{"compound": "C6H12N2O8", "space_group": "P-1", "method": "MS1", "remark": "doubtful: it includes the strain energy of another functional's geometry", "ΔE_f [eV per atom]": -0.73}
{"compound": "CsK3S2", "space_group": "Ibam", "method": "DFT-r2SCAN", "ΔE_f [eV per atom]": -1.24}
{"compound": "CsLiHgF6", "space_group": "P-31c", "method": "DFT-r2SCAN", "ΔE_f [eV per atom]": -1.92}
{"compound": "Zr2BAs", "space_group": "Cmcm", "method": "PET-OMat-S (machine-learned potential)", "ΔE_f [eV per atom]": -0.77}
{"compound": "TaCs3S4", "space_group": "I-42m", "method": "rSCAN", "ΔE_f [eV per atom]": -1.39}
{"compound": "Ni3Rh2", "space_group": "I4/mmm", "method": "WC", "remark": "doubtful: it includes the strain energy of another functional's geometry", "ΔE_f [eV per atom]": 0.07}
{"compound": "SrN6", "space_group": "P21/m", "method": "vdW-DF3-opt2", "ΔE_f [eV per atom]": -0.29, "expt.": "SrN6 (Fddd): formation enthalpy = 7.2 kJ/mol (298 K)"}
{"compound": "MgSn5O6", "space_group": "P4mm", "method": "r²SCAN+D3(BJ)", "ΔE_f [eV per atom]": -1.60}
{"compound": "Pb3SnHgSe5", "space_group": "R3m", "method": "PET-OMat-S (machine-learned potential)", "ΔE_f [eV per atom]": -0.43}
{"compound": "Hf4CO", "space_group": "Pmmm", "method": "MS-B86bl", "remark": "doubtful: it includes the strain energy of another functional's geometry", "ΔE_f [eV per atom]": -1.16}
{"compound": "Bi2ScNaO6", "space_group": "R3", "method": "DFT (LDA)", "remark": "doubtful: it includes the strain energy of another functional's geometry", "ΔE_f [eV per atom]": -2.05}
{"compound": "TlFe2S3", "space_group": "Cmcm", "method": "DFT-r2SCAN", "remark": "doubtful: it includes the strain energy of another functional's geometry", "ΔE_f [eV per atom]": -0.32}
{"compound": "Hg2Cu2S3Te", "space_group": "Cm", "method": "PET-OMAD-S (machine-learned potential)", "ΔE_f [eV per atom]": -0.13}
{"compound": "PbS2", "space_group": "Fm-3m", "method": "DFT-r2SCAN", "ΔE_f [eV per atom]": 0.25}
{"compound": "Pd3Ir2Co", "space_group": "R32", "method": "DFT-PBEsol", "ΔE_f [eV per atom]": 0.16}
{"compound": "La2CaO4", "space_group": "Fd-3m", "method": "MS1", "ΔE_f [eV per atom]": -3.31}
{"compound": "perovskite MgGeO3", "space_group": "Pnma", "method": "SCAN", "remark": "doubtful: it includes the strain energy of another functional's geometry", "ΔE_f [eV per atom]": -2.32, "expt.": "MgGeO3 (phase not stated): formation enthalpy = -1208.3 kJ/mol (298 K)"}
{"compound": "Zn2MgBa", "space_group": "R3m", "method": "DFT-HSE06", "ΔE_f [eV per atom]": -0.13}
{"compound": "B13P2", "space_group": "R-3m", "method": "r²SCAN-L", "ΔE_f [eV per atom]": 0.07, "expt.": "formation enthalpy = -167 kJ/mol (298 K)"}
{"compound": "Sn3ZrSSe7", "space_group": "P3m1", "method": "rVV10", "ΔE_f [eV per atom]": -0.57}
{"compound": "Rh3Zr2Y2", "space_group": "R-3m", "method": "BEEF-vdW", "ΔE_f [eV per atom]": -0.70}
{"compound": "Co6Ru", "space_group": "C2/m", "method": "MACE-MPA-0 (machine-learned potential)", "ΔE_f [eV per atom]": 0.10}
{"compound": "TaLiO2", "space_group": "P3m1", "system": "ordered P3m1 structure with 25% unlike-atom pairs", "method": "AM05", "remark": "doubtful: it includes the strain energy of another functional's geometry", "ΔE_f [eV per atom]": -1.89}
{"compound": "SnIn2Cu4Ca", "space_group": "R-3m", "method": "PET-OMat-S (machine-learned potential)", "ΔE_f [eV per atom]": -0.05}
{"compound": "Y4SnPTe2", "space_group": "P2/m", "method": "SevenNet-0 (machine-learned potential)", "ΔE_f [eV per atom]": -1.36}
{"compound": "RhCs2Br5", "space_group": "P4/mmm", "method": "SevenNet-0 (machine-learned potential)", "ΔE_f [eV per atom]": -1.26}
{"compound": "InCuSe2", "space_group": "Ima2", "system": "ordered variant in Ima2", "method": "PET-OMat-S (machine-learned potential)", "ΔE_f [eV per atom]": -0.41, "expt.": "InCuSe2 (I-42d): formation enthalpy = -200 kJ/mol"}
{"compound": "Al4Pt9Ir3", "space_group": "Amm2", "method": "rSCAN", "remark": "doubtful: it includes the strain energy of another functional's geometry", "ΔE_f [eV per atom]": -0.64}
{"compound": "Sn5AuNi4", "space_group": "P4/mmm", "method": "DFT-PBEsol", "ΔE_f [eV per atom]": -0.03}
{"compound": "tilasite (MgCaAsO4F)", "method": "DFT-r2SCAN", "ΔE_f [eV per atom]": -2.77}
{"compound": "Ti3MoCo2Si2Ge", "space_group": "Ima2", "method": "DFT-HSE06", "remark": "doubtful: it includes the strain energy of another functional's geometry", "ΔE_f [eV per atom]": -0.61}
{"compound": "Pt8MoTa", "space_group": "Cmmm", "method": "rMS-RPBEl", "remark": "doubtful: it includes the strain energy of another functional's geometry", "ΔE_f [eV per atom]": -0.31}